According to SevenNet-0 (machine-learned potential), a (100) slab of tetragonal LaRhSi3 (lanthanum rhodium silicide) in I4mm (10.6-Å-thick slab) has a surface energy σ of 0.95 J/m^2.

According to SevenNet-l3i5 (machine-learned potential), the (010) surface of CrNiTe2 in Imm2 (11.4 Å film) has a surface energy σ of 0.66 J/m^2.

According to DFT-PBE, a (010) slab of orthorhombic TiVSi4 (titanium vanadium silicide) in Amm2 (7.0-Å-thick slab) has a surface energy σ of 1.76 J/m^2.

At the SevenNet-l3i5 (machine-learned potential) level, the (010) surface of TiSi in Cmmm (6.2 Å film) shows a surface energy σ of 1.18 J/m^2.

According to PET-MAD-S 1.6 (machine-learned potential), a (11-20) slab of rhombohedral Ti2N (titanium nitride) in R-3m (4.5-Å-thick slab) has a surface energy σ of 2.98 J/m^2.

At the DFT-r2SCAN level, alpha-WB(110) surface (4.4-Å-thick slab) (remark: doubtful: it includes the strain energy of another functional's geometry) shows a surface energy σ of 2.50 J/m^2.

According to DFT-PBEsol, MnP-type RhGe(001) surface (12.9-Å-thick slab) has a surface energy σ of 1.82 J/m^2.

At the PET-MAD-S 1.6 (machine-learned potential) level, WC-type TaC(11-20) surface in P-6m2 (6.0-Å-thick slab) shows a surface energy σ of 2.79 J/m^2. Experiment gives TaC (phase not stated) a mean surface energy of 1.29 J/m² (1373 K).